Calculated properties

ordered BeI1.5Br0.5 (P2221) by r2SCAN+rVV10 → formation energy per atom -0.8 eV per atom
ZnAl2S4 (I-42m) by r²SCAN → formation energy per atom -1.2 eV per atom